When the point defect Co_i in CN4Si2 (Aea2) is calculated with DD-RSH-CAM (remark: a lower state may be missing; less sure for a partly filled d or f shell; this method missed its lab check), the charge-state transition level (2+/+) referenced to the VBM is 3.67 eV, the charge-state transition level (2+/+) under the CBM is 3.79 eV, the charge-state transition level (+/-) referenced to the VBM is 5.10 eV, the charge-state transition level (+/-) under the CBM is 2.36 eV, the charge-state transition level (-/2-) referenced to the VBM is 5.75 eV and the charge-state transition level (-/2-) under the CBM is 1.71 eV. We ran r2SCAN+rVV10 on the band of the antisymmetric C-H stretch of CH3 bonded to N (the lower in wavenumber of 2 such; 5 modes per cell) at the reacting site after the step O-SiMe3* + ZrCp(NMe2)3 → O-Zr(C5H5)(NMe2)2* + SiMe3(NMe2) (earlier: SiMe3(NMe2) binds at O-H and loses NMe2 as HNMe2) on α-cristobalite SiO2(101) with a single-silanol density of 4.9 nm⁻² (A_cell = 1.6 nm²) (remark: such values missed their lab check in r2SCAN+rVV10; the product may have lower forms) and found that its intensity-weighted centroid of the harmonic frequencies is 2993 cm^-1, its anharmonicity-corrected wavenumber (Morse model) is 2859 cm^-1 and its harmonic frequency of the deuterated isotopologue (D replacing H) is 2217 cm^-1. We ran DD-PBE0 on HSE06 geometries on the (B_C–B_C) defect complex in C (Fd-3m) (charge -1, spin 1/2, about D3d symmetry, nucleus: C with 4 C at 1.53 to 1.55 Å, 2.44 Å from the atom with the most spin, mean of 6 alike) and found that its isotropic ¹³C hyperfine coupling constant is 18.2 MHz, its ¹³C anisotropic hyperfine parameter b (A∥ = a + 2b) is 3.90 MHz and its spin-up minus spin-down electron count in the atom's Voronoi cell is 0.028 electrons. We ran RPBE on rescaled rev-vdW-DF2 geometries on the H/Ru(10-10) adlayer (H coverage of 10.1 atoms/nm²) (remark: the same calculation in rev-vdW-DF2 missed its lab check on pure metals) and found that its mean adsorption energy per H atom relative to gaseous ½ H2, negative if exothermic is -0.42 eV. When the point defect Be_Ga in monoclinic Ga2O3 (at the Ga site with 4 O neighbors (average distance 1.84 Å), spin moment 2 μB in the +1 charge state and 1 μB in the 0 charge state) is calculated with r2SCAN meta-GGA (remark: the same atoms are lower as another defect; one charge would lose its carrier to a band; such values missed their lab check), the effective phonon energy ħΩ in charge state +1, along the +1/0 configuration coordinate is 25 meV, the ΔE_rel at q = 0, initial geometry q = +1 is 0.73 eV, the Huang–Rhys factor on the q = 0 potential energy surface, starting from the q = +1 structure is 16, the effective phonon energy ħΩ in charge state 0, along the +1/0 configuration coordinate is 35 meV and the PL FWHM (0 K, electron capture, initial charge +1) is 0.46 eV. We ran HSE06 hybrid DFT on the (Zr_Hf–C_O) defect complex in ferroelectric orthorhombic HfO2 (charge -1, spin 1/2, on the O site with 4 Hf at a mean 2.18 Å, about C1 symmetry, nucleus: Hf with 6 O at 2.08 to 2.31 Å and 1 C at 2.22 Å, 2.22 Å from the atom with the most spin) (remark: this charge is never the stable one; the electron may be partly the host's own; the isotropic part lacks core polarization) and found that its ¹⁷⁷Hf isotropic hyperfine parameter a_iso is 81.8 MHz and its ¹⁷⁷Hf anisotropic hyperfine parameter b (A∥ = a + 2b) is 11.7 MHz. We ran DFT (PBEsol) on the band of the antisymmetric Si-C stretch of C bonded to four Si (mixed with the Si-Cl stretch of Cl bonded to Si; the lower in wavenumber of 2 such; one mode per cell) at the reacting site after the step SiH2Cl2(g) → SiH2Cl* + Cl* (at the two atoms of one dimer (bare Si and bare C)) on Si(001)-(2×1) slab with the remaining surface sites passivated by hydrogen (A_cell = 2.4 nm²) (remark: the product may have lower forms) and found that its mean bond distance of the stretching bonds is 1.979 Å. When an As dangling bond (backed by one Al, one Ga and one In) with added O near the interface of Al2O3 on As-terminated In0.5Ga0.5As(001) (0.8 Å into In0.5Ga0.5As from its As-terminated (001) underside, which forms interface 2 with Al2O3) is calculated with r2SCAN meta-GGA (remark: one site in one model; a metastable level in HSE06; a lower structure may be missing; the passivant also bonds to other atoms; the same calculation in HSE06 missed its lab check), the defect transition level (0/-1) above EV of In0.5Ga0.5As is 0.09 eV. When the nearest metal to an H on metal at an O vacancy holding one H (charge -1; with two electrons trapped on metals) in a-InGaZnO (In:Ga:Zn = 1:1:4) is calculated with LAK on r2SCAN geometries (remark: such values missed their lab check; a learned potential made the glass; most sites may ionize in a larger cell; some sites include a lasting rearrangement of the glass; most sites are probably less stable than at charge +1), the average magnitude of C_Q(⁶⁷Zn) over 16 such Zn sites is 23.0 MHz, the smallest absolute ⁶⁷Zn quadrupole coupling constant C_Q among 16 sites occupied by Zn is 6.9 MHz, the maximum magnitude of the ⁶⁷Zn quadrupolar coupling constant C_Q over 16 sites where that atom is Zn is 51.0 MHz, the standard deviation (1σ) of the magnitude of the ⁶⁷Zn quadrupolar coupling constant C_Q over 16 Zn sites is 10.6 MHz, the size of the quadrupole coupling C_Q of ⁶⁷Zn, mean over the 3 sites where it's bonded to 2 O and 1 H is 36.3 MHz and the size of the quadrupole coupling C_Q of ⁶⁷Zn, mean over the 12 sites where it's bonded to 3 O and 1 H is 20.2 MHz. We ran r2SCAN+rVV10 on perovskite BaTiO3:Ce (1 Ce_Ti per 8 f.u.) (relaxed to zero stress, R3m symmetry, referred to the pseudocubic cell with a ≤ b ≤ c) (remark: not checked against measurements; includes local shifts around the defects) and found that its average polar displacement of Ti along a is 0.133 Å, its average polar shift of Ti in the b direction is 0.133 Å and its average c-axis polar displacement of titanium atoms is 0.133 Å. When the reaction Si-O + HCl → Si-Cl + H-O of one molecule with one Si-O bond in Al2SiO5 (amorphous) (one reaction site chosen for a low transition state: 1.57 Å bond, attacked Si 4-fold coordinated by O, leaving O linked to 1 Si and 1 Al at 134° from the bond) is calculated with transition-state theory on r2SCAN+rVV10 (remark: not checked against measurements; a learned potential made the glass; other bonds change too; may be several orders of magnitude too high; the search is unsure in glasses with a metal; the attacked bond doesn't fully break; includes a lasting rearrangement of the glass; no tunnelling or back reaction), the log₁₀ k_eff (effective rate per bond in s⁻¹, equilibrium with 1 bar gas, 25 °C) is -11.3. We ran HSE06 (relaxed in HSE06) + transition-state theory with r2SCAN prefactors on vacant O site in amorphous In–Ga–Zn oxide (In:Ga:Zn = 1:3:2) (mean value over the sites) (remark: a learned potential made the glass; not checked against measurements; in r2SCAN it would probably ionise first at some sites; a larger cell would probably lower r2SCAN's barrier at some sites) and found that its lg(k/s⁻¹) of lowest-barrier vacancy hopping at 100 °C in charge state 0 is -4.6 and its lg(k/s⁻¹) of lowest-barrier vacancy hopping at 250 °C in charge state 0 is 0.6. We ran TASK on r2SCAN geometries on AlN (space group P6_3mc) doped with 6.7×10²⁰ cm⁻³ of C replacing 1.39% of the Al atoms (neutral dopants in periodic images, cell of undoped host at r2SCAN, Cs, no SOC) (remark: not checked against measurements; another form is close in energy, and other methods may prefer it) and found that its C character at the bottom of the conduction band is 6.2 % and its difference in conduction band edge energy between spin channels (minority minus majority) is 0.158 eV. We ran HSE06 hybrid DFT on the point defect W_Be in alpha-BeO (atoms exchanged with reservoirs of the pure elements) (remark: a hybrid suits this metal reservoir poorly; not checked against measurements) and found that its formation energy with the Fermi level at midgap is 10.35 eV, its lowest-formation-energy charge state at midgap is 1 e, its charge-state +4 formation energy (EF at the VB maximum) is -2.02 eV, its charge-state +3 formation energy (EF at the VB maximum) is -1.00 eV, its charge-state +2 formation energy (EF at the VB maximum) is 1.09 eV and its charge-state +1 formation energy (EF at the VB maximum) is 5.56 eV. When the (Vac_Al–Mg_Al) defect complex in theta-Al2O3 (C2/m) (charge -1, spin 3/2, on the Al site with 4 O at a mean 1.77 Å and the Al site with 6 O at a mean 1.93 Å, about Cs symmetry, nucleus: Al with 6 O at 1.85 to 1.95 Å, part of the defect, 3.6 Å from the atom with the most spin) is calculated with HSE06 hybrid DFT (remark: the ground state is unsure; the isotropic part lacks core polarization), the smallest-magnitude principal component of A(²⁷Al) is -3.16 MHz, the ²⁷Al principal hyperfine constant Aii (middle in magnitude) is -3.54 MHz and the largest-magnitude principal value of the ²⁷Al hyperfine tensor is -4.13 MHz. When the reaction Si-Si + NH3 → Si-NH2 + H-Si of one molecule with one Si-Si bond in amorphous SiO_x (x = 1.75) in a supercell of composition Si40O70 (product, at a typical 2.32 Å Si–Si bond, attacked Si bonded to 3 O and 1 Si, leaving Si to 2 O and 2 Si at 106°, 106° and 117° to the bond) is calculated with r2SCAN+rVV10 (remark: the glass is a bond-switching model; other bonds change too), the Bader charge on Si at the site of attack is 3.23 e, the Bader charge on the leaving Si atom is 2.66 e, the Bader charge q of the N from the incoming molecule is -1.71 e and the net atomic charge of the transferred H from Bader analysis is -0.68 e.